1. reaction cyclo[CCCHCHCHCH]* → cyclo[CCCCHCHCH]* + H* on Si-terminated tetragonal WSi2(112) precovered with 14.5 Si per nm², surface cell area 1.24 nm²: optB88-vdW//rev-vdW-DF2 (remark: the same calculation in rev-vdW-DF2 missed its lab check on clean surfaces' barriers; the surface itself rearranges; an adsorbed state may be short-lived; the barrier may be far too high, as the path may not begin at the reactant's lowest pose; the search may have missed a lower arrangement of the layer) activation energy from the adsorbed reactant 2.44 eV
2. reaction Ir(C2H4)2(Cp)* → Ir(C2H4)2* + (Cp)* on Ir(111) precovered with 5.6 CO per nm², surface cell area 1.61 nm²: rev-vdW-DF2 (remark: this method missed its lab check on clean surfaces' barriers; DFT didn't follow the whole path) activation energy from the adsorbed reactant 0.78 eV